Simulation summary

Co4PtAl5 (P4/mmm, #123), under biaxial strain of +1.6% in the (001) plane, other dimensions fixed / SG4 / calculated bandgap energy: 0.00 eV
α-SrSiO3 (C2/c), +2.4% uniaxial strain along [010], other dimensions held / r2SCAN / calculated bandgap energy: 5.19 eV
PdP2F12 (P-1, #2), with the lattice vectors of PdAs2F12 / rev-vdW-DF2 / calculated bandgap energy: 0.65 eV
Cu6AlSn (P-6m2, #187) / HISS / calculated bandgap energy: 0.00 eV
ordered Hf0.25Zr0.75S1.5Se0.5 (R-3m, #166) / LDA / calculated bandgap energy: 0.15 eV
inverse Heusler Fe2CoSi (F-43m, #216) / SCAN / calculated bandgap energy: 0.00 eV
HfZrTiO6 (I4mm, #107) / HSE06 / calculated bandgap energy: 2.89 eV
Na2MoF6 (P-31m, #162), under biaxial strain of +1.5% in the (10-10) plane / LDA / calculated bandgap energy: 0.00 eV